Crystal  Space group  Case  Functional  Remark  Result
amorphous Ga2O3  -  O atom (bonded to 4 Ga; 2.47 Å from the defect) at an O vacancy with one H 2.9 Å away (charge -1; as H on metal; the missing O was bonded to 3 Ga; the metals nearest to the vacant site are Ga at 1.3 Å, Ga at 1.6 Å, Ga at 2.6 Å, Ga at 3.5 Å and Ga at 3.5 Å)  r2SCAN  not checked against measurements; a learned potential made the glass; metals trap two of the electrons; without the cell's charged background, about 0.2 eV higher per unit of positive charge; with the core hole its sign may differ  O 1s BE shift (initial state only) vs. mean O BE of the defect-free film 0.46 eV; defect-induced initial-state shift in the O 1s binding energy of the same atom -0.34 eV
one aluminum atom adsorbed on a 1T-phase PtSe₂ monolayer  -  -  r2SCAN+rVV10  may depend on the cell and k-mesh  distance to the closest Se atom at the energetically most favorable site 2.66 Å; vertical adatom height in the most favourable adsorption site, referenced to the clean surface's outermost atom 1.64 Å; net Bader charge at the lowest-energy adsorption site 0.99 e; adatom local spin magnetic moment, magnitude, by Hirshfeld analysis at the energetically most favourable site 0.00 Bohr magnetons
bare Rh(111)  -  ordered monolayer of the amine C12H27N (R-NH2 → RNH2*, R = dodecyl), 5.36 molecules per nm², 1 per cell  optB88-vdW on rev-vdW-DF2 geometries  not checked against measurements; noisy by about 0.05 eV  work function of the bare surface 5.47 eV
a shorted capacitor of polar (Pca21) Hf0.5Zr0.5O2 (001) between Mo(110) electrodes  -  8 cation planes thick, ordered alloy, bcc Mo strained to fit the film, abrupt single-domain model, polarization counted from cubic fluorite, with 1/2 O removed and 1/2 F added for each outermost cation at its top interface, at the top electrode  LDA on r2SCAN+rVV10 geometries  the same calculation in r2SCAN+rVV10 missed its lab check; includes any change in the interface's bonding  change in electron Schottky barrier height on polarization reversal (P away from minus toward the electrode) -0.13 eV
GeO₂ film on the Ge(001) substrate  -  O atom (bonded to 1 H at 0.98 Å and 1 Ge at 1.76 Å with an angle of 113°; bonded to the added H; 4.6 Å into the amorphous GeO2 from the interface) at interstitial H (charge 0; spin moment 1 μB; 3.7 Å into the amorphous GeO2 from the interface) in a stack  HSE06  one small model of the interface; the H stays a proton, with its electrons on the stack's own atoms  ground-state IAO charge of O -0.77 e
Ta2N  P-31m  dissolved Os, rich limits set by the pure elements or spontaneous vacancies, ignoring other compounds  r2SCAN  not checked against measurements  equilibrium activation energy for diffusion by the interstitial mechanism, relative to its most stable site (Ta-rich limit) 5.59 eV; equilibrium activation energy for diffusion by the interstitial mechanism, relative to its most stable site (N-rich limit) 7.13 eV
net deposition reaction 5Ti(CH₃)Cl₃(g) + 7Si₃H₈(g) = Ti₅Si₃(s) + 3SiH₃CH₃(g) + 15SiH₃Cl(g) + 2CH₄(g)  -  -  ωB97M(2) with measured sublimation enthalpies and rev-vdW-DF2's formation energy of the solid  the same calculation in ωB97M-V missed its lab check  change in enthalpy on reaction, ΔH, at 298 K -7.77 eV
near-interface Si vacancy, HfO₂/SiO₂ on (110) Si  -  2.8 Å into the silicon beneath its SiO₂-covered top (110) surface (interface 1), position bonded to 4 Si  HSE06  one site in one model  total spin magnetisation in charge state +1 1 Bohr magnetons; d_min(Si–Si) across the vacancy, q = +1 2.63 Å; largest Hirshfeld-projected spin on any one atom, an Si atom, charge state +1 0.41 Bohr magnetons
Cl_ad on free-standing ML SnO  -  -  rev-vdW-DF2  not checked against measurements  binding energy of the free neutral atom to the sheet (positive if bound) 2.07 eV
third transition state in the aqueous cleavage of the Si-O bond of Si(OH)F₂-OSiH₃ (a cluster model of SiO₂) by water  -  1 further explicit water, in pure water, associative path; at this point: H transfer  B3LYP-D4/C-PCM  -  r(Si–O_leaving) 1.743 Å; imaginary-mode frequency ν_i (magnitude) 353 cm⁻¹
gas-phase ligand-exchange product complex for Pt(acac)2 + BCl₃ → Pt(acac)Cl + BCl₂OC(CH₃)(CHC(CH₃)(O))  -  singlet; acac: acetylacetonate  ωB97M-V//ωB97X-D3(BJ)  not checked against measurements  ΔH_298 with respect to the isolated reactants -142.1 kJ mol⁻¹
GaAs (110) surface, bare before adsorption, with 17.7 × 10¹⁴ O atoms/cm² adsorbed  -  reaction O(g) → O(surface), cell area 1.35 nm²  rev-vdW-DF2//r2SCAN+rVV10  r2SCAN+rVV10 missed its lab check on metals; a rebuilt layer, which a real surface needn't reach  mean differential reaction energy over the range from zero to this coverage -5.46 eV
interstitial hydrogen close to the interface of a HfO₂/SiO₂ bilayer on (001)-oriented Si₀.₅Ge₀.₅ biaxially strained to the Si lattice constant  -  1.3 Å into the amorphous SiO2 from interface 1, the upper (001) face of Si0.5Ge0.5 against SiO2, bonded to 1 Si at charge +1, bonded to 1 Si at charge -1, Fermi level at the VBM of Si0.5Ge0.5, against H2 molecules  HSE06  one site in one model; its rebonding leaves an atom further out short of a bond; not checked against measurements  formation energy of the 0 charge state 0.96 eV
monoclinic hafnium oxide  P2₁/c  fluorine-niobium pair (F_O–Nb_Hf), charge +1, spin 1/2, on the O site with 3 Hf at a mean 2.08 Å, about C1 symmetry, nucleus: Hf with 7 O at 2.04 to 2.25 Å, 3.56 Å from the atom with the most spin  r2SCAN on HSE06 geometries  -  integrated spin magnetization in the atom's Voronoi volume 0.004 electrons
NH3 adsorbed on Ir(111) precovered with 7.8 CO per nm²  -  1.03 nm² cell  rev-vdW-DF2  -  Bader charge on the adsorbate (net) 0.23 e; change in surface work function after adsorption -0.43 eV; highest unscaled harmonic adsorbate frequency ω_max 3440 cm⁻¹
the reaction SiH2Cl2* → SiHCl2* + H* on Ni/Si-terminated NiSi(111) precovered with 6.9 Cl per nm²  -  1.16 nm² cell  r2SCAN+rVV10//rev-vdW-DF2  not checked against measurements; the layer rearranges into a higher form than its reference, and a lower one may exist  reaction energy E_rxn, non-interacting separate adsorbates 0.02 eV
amorphous In-Ga-Zn-O (In:Ga:Zn = 1:4:1)  -  O atom (bonded to 3 Ga at 1.86 to 1.95 Å), quenched, defect-free, sample ID 4  HSE06 on r2SCAN geometries  such values missed their lab check; a learned potential made the glass  nuclear quadrupole coupling constant C_Q of ¹⁷O 4.35 MHz
amorphous In-Ga-Zn-O (In:Ga:Zn = 4:1:1)  -  interstitial H (charge 0; as H on metal; nearest metals Zn at 2.0 Å, In at 2.2 Å, Zn at 2.6 Å, In at 2.8 Å and In at 3.1 Å)  HSE06  not checked against measurements; a learned potential made the glass; the structure isn't a minimum in HSE06  E(q) − ½[E(q−1) + E(q+1)], positive when this form is never stable, hydride only at -1 2.29 eV
α-cristobalite SiO2(101) with 4.9 single silanols per nm²  -  band of the rock of CH3 bonded to N (the 3rd highest in wavenumber of 4 such; 2 modes per cell) at the reacting site after the step O-H* + SiMe2(NMe2)2 → O-SiMe(NMe2)2* + CH4, 1.6 nm² cell  r2SCAN+rVV10  not checked against measurements; the product may have lower forms  infrared band strength per cell for out-of-plane polarisation 11 km/mol
zb-Al₀.₇₅Sc₀.₂₅N supercell whose cation sublattice is 2.08% beryllium and whose anion sublattice is 2.08% oxygen  -  fully relaxed, single Al₃₅Sc₁₂BeN₄₇O SQS  PBEsol  not checked against measurements  energy relative to the wurtzite phase 93.9 meV per formula unit
amorphous InGaO_x (In/Ga = 3/1)  -  Ga atom (bonded to 5 O; 3.72 Å from the defect) at interstitial H (charge +1; as a hydroxyl; nearest metals In at 2.7 Å, In at 2.7 Å, In at 2.8 Å, Ga at 3.1 Å and In at 3.5 Å)  r2SCAN  such values missed their lab check; a learned potential made the glass  ⁷¹Ga C_Q 19.3 MHz; asymmetry parameter of the nuclear quadrupole interaction 0.66
unmodified ZrO₂(001) in the monoclinic phase  -  ordered monolayer of the amine C8H19N (R-NH2 → RNH2*, R = octyl), 2.48 × 10¹⁴ molecules/cm², 2 per cell  optB88-vdW on rev-vdW-DF2 geometries  not checked against measurements; the surface may rebuild to a lower form; includes a rearrangement of the surface  SAM formation energy per molecule vs the unfunctionalized surface and gas-phase precursor (negative if exothermic) -2.41 eV
wurtzite GaN  P63mc  Tc on Ga's site, charge +2, spin 1, about C3v symmetry, nucleus: Ga with 4 N at 1.93 to 2.03 Å, 3.26 Å from the atom with the most spin, mean of 3 alike  PBEsol on HSE06 geometries  -  e²qQ/h for ⁶⁹Ga 26.2 MHz; integrated spin magnetization in the atom's Voronoi volume 0.015 electrons
amorphous In-Zn oxide (In:Zn = 2:1)  -  O atom (bonded to 4 In at 2.09 to 2.35 Å) (the lower in coupling of 2 such), defect-free, quenched sample 7  HSE06 on r2SCAN geometries  such values missed their lab check; a learned potential made the glass  nuclear quadrupole coupling constant C_Q of ¹⁷O -2.53 MHz